| Compound | System | Functional | Remark | Result |
|---|---|---|---|---|
| rutile SnO2, clean (110) surface | ordered monolayer of the sulfonic acid C8H18O3S (R-SO3H → RSO3* + H*, R = octyl, H* on a surface anion), 4.66 molecules/nm², 2 per cell | rev-vdW-DF2 | sensitive to the slab's thickness; not every molecule is bonded to the surface | total number of gauche linkages in the tails 0 per cell; mean number of adsorbate–substrate bonds 1 per molecule; avg. bond length, adsorbate O to substrate Sn 2.15 Å |
| bare Au(111) | ordered monolayer of the alcohol C4H10O (R-OH → RO* + ½ H2, R = butyl), 3.92 molecules per nm², 2 per cell | rev-vdW-DF2 | without the herringbone reconstruction | total number of gauche linkages in the tails 0 per cell; mean number of adsorbate–substrate bonds 2.5 per molecule; avg. bond length, adsorbate O to substrate Au 2.32 Å |
| α-Al2O3 (surface orientation (1-102), no adsorbates) | ordered monolayer of the alcohol C10H5F17O (R-OH → RO* + H*, R = 1H,1H,2H,2H-perfluorodecyl, H* on a surface anion), 3.08 molecules/nm², 3 per cell | rev-vdW-DF2 | - | total number of gauche linkages in the tails 1 per cell; mean number of adsorbate–substrate bonds 1.33 per molecule; avg. bond length, adsorbate O to substrate Al 1.79 Å; adsorbate–substrate bond distance r(F–Al) 2.06 Å |
| bare Al(111) | ordered monolayer of the amine C18H39N (R-NH2 → RNH2*, R = octadecyl), 4.84 molecules per nm², 1 per cell | rev-vdW-DF2 | - | total number of gauche linkages in the tails 0 per cell; mean number of adsorbate–substrate bonds 1 per molecule; adsorbate–substrate bond distance r(N–Al) 2.16 Å |